First-principles data

Calculations on CaMg (space group Pm-3m) with DFT-r2SCAN yield a modulus of rigidity (G) of 15.7 GPa, an E of 39.4 GPa, a lateral contraction ratio ν of 0.25, a mass per unit volume of 1.71 g/cc, a bulk modulus B of 26.6 GPa and a universal elastic anisotropy index of 3.5.